Computed values

Mn4FeGe3 in P-31m; r²SCAN+DMFT at 600 K with a fixed double counting; visible light transmittance of a 10 nm metal film (DMFT) 28 %; PM-phase bandgap Eg in the DMFT calculation of optical spectra 0.0 eV; ∫σ_DMFT(ω)dω/∫σ_band(ω)dω for ħω below 0.5 eV 90 %; α(5000 nm) from DMFT 22.1 per μm; DMFT reflectance at 5000 nm 80 %; solar absorptance αs of a planar surface (DMFT) 48.3 %
La2Mn2Si2N in C2/m; r²SCAN+DMFT at 600 K with no U on the anions and a fixed double counting; visible light transmittance of a 10 nm metal film (DMFT) 31 %; PM-phase bandgap Eg in the DMFT calculation of optical spectra 0.0 eV; ∫σ_DMFT(ω)dω/∫σ_band(ω)dω for ħω below 0.5 eV 97 %; α(5000 nm) from DMFT 19.0 per μm; DMFT reflectance at 5000 nm 77 %; solar absorptance αs of a planar surface (DMFT) 49.8 %